First-principles data

Task: estimate the GGA-PBEsol result for Co4Cu (I4/m).
Answer: polycrystalline shear wave velocity 3.309 km s⁻¹ and elastic Debye temperature θD 501.5 K

Q: What does SevenNet-l3i5 (machine-learned potential) give for AcLaTl2TeSe3 (Pm)?
A: The polycrystalline shear wave velocity is 1.376 km s⁻¹ and the elastic Debye temperature θD is 138.7 K.

Q: What does PET-OMAD-S (machine-learned potential) give for W₃TaMo₂Al₂ (Pmm2)?
A: The polycrystalline shear wave velocity is 3.018 km s⁻¹ and the elastic Debye temperature θD is 402.3 K.

Task: estimate the GGA-PBEsol result for SrMnRhGe₂ (I4̄m2).
Answer: polycrystalline shear wave velocity 2.765 km s⁻¹ and elastic Debye temperature θD 346.8 K

Q: What does GGA-PBEsol give for CoPtNi3 (I4mm)?
A: The polycrystalline shear wave velocity is 2.890 km s⁻¹ and the elastic Debye temperature θD is 426.6 K.

Task: estimate the PET-OMAD-S (machine-learned potential) result for Ag₄AlGaB₂S₈ (C2).
Answer: polycrystalline shear wave velocity 2.154 km s⁻¹ and elastic Debye temperature θD 275.3 K

Q: What does PET-OMat-S (machine-learned potential) give for BeAg₂SnTeS₃ (P1)?
A: The polycrystalline shear wave velocity is 1.965 km s⁻¹ and the elastic Debye temperature θD is 228.4 K.

Task: estimate the GGA-PBEsol result for Sc₈Ni₆InSn (P2/m).
Answer: polycrystalline shear wave velocity 2.530 km s⁻¹ and elastic Debye temperature θD 330.1 K

Task: estimate the SevenNet-l3i5 (machine-learned potential) result for MgHgZn₂Se₃S (Cm).
Answer: polycrystalline shear wave velocity 1.839 km s⁻¹ and elastic Debye temperature θD 209.6 K

Task: estimate the GGA-PBEsol result for Mn4GaC2As (P-6m2).
Answer: polycrystalline shear wave velocity 3.607 km s⁻¹ and elastic Debye temperature θD 543.7 K

Q: What does MACE-MPA-0 (machine-learned potential) give for Pd₈CdAu₇Bi₂ (Cm)?
A: The polycrystalline shear wave velocity is 1.302 km s⁻¹ and the elastic Debye temperature θD is 168.0 K.

Task: estimate the SevenNet-l3i5 (machine-learned potential) result for Fe₈CoRhPt₂ (C2/m).
Answer: polycrystalline shear wave velocity 2.562 km s⁻¹ and elastic Debye temperature θD 368.3 K

Task: estimate the GGA-PBEsol result for NbCoPtAl (F222).
Answer: polycrystalline shear wave velocity 2.263 km s⁻¹ and elastic Debye temperature θD 313.8 K

Q: What does PET-OMat-S (machine-learned potential) give for Ga₆PSb₅ (C2)?
A: The polycrystalline shear wave velocity is 2.416 km s⁻¹ and the elastic Debye temperature θD is 261.7 K.

Task: estimate the GGA-PBEsol result for Y₃InIr₄O₁₄ (R3̄m).
Answer: polycrystalline shear wave velocity 3.178 km s⁻¹ and elastic Debye temperature θD 467.4 K

Q: What does PET-MAD-S 1.6 (machine-learned potential) give for Hg₆ZnCd₅Se₄Te₈ (Fmm2)?
A: The polycrystalline shear wave velocity is 1.469 km s⁻¹ and the elastic Debye temperature θD is 153.8 K.

Q: What does MACE-MPA-0+D3(BJ) (machine-learned potential) give for Au₄In₄TeSe₇ (Pm)?
A: The polycrystalline shear wave velocity is 1.107 km s⁻¹ and the elastic Debye temperature θD is 120.9 K.

Task: estimate the MACE-MPA-0 (machine-learned potential) result for V₁₂Ga₂NiPd (Fm3̄).
Answer: polycrystalline shear wave velocity 2.688 km s⁻¹ and elastic Debye temperature θD 377.6 K

Q: What does PET-OMat-S (machine-learned potential) give for CsKSc₂Te₄ (C2/m)?
A: The polycrystalline shear wave velocity is 1.902 km s⁻¹ and the elastic Debye temperature θD is 192.3 K.

Task: estimate the SevenNet-0 (machine-learned potential) result for SrCa₄Bi₂O₂ (Pmm2).
Answer: polycrystalline shear wave velocity 2.037 km s⁻¹ and elastic Debye temperature θD 229.1 K

Task: estimate the PET-OMAD-S (machine-learned potential) result for MoRu₃Ge₄ (R3).
Answer: polycrystalline shear wave velocity 2.949 km s⁻¹ and elastic Debye temperature θD 403.5 K

Task: estimate the MACE-MPA-0 (machine-learned potential) result for Fe3Ni3Pt8In2 (Fmm2).
Answer: polycrystalline shear wave velocity 2.159 km s⁻¹ and elastic Debye temperature θD 293.8 K

Q: What does MACE-MPA-0 (machine-learned potential) give for Ta6Nb6PdPt3 (R3)?
A: The polycrystalline shear wave velocity is 2.455 km s⁻¹ and the elastic Debye temperature θD is 316.9 K.

Q: What does r²SCAN give for SrCa₃Pt₂Pd (R3m)?
A: The polycrystalline shear wave velocity is 1.883 km s⁻¹ and the elastic Debye temperature θD is 214.2 K.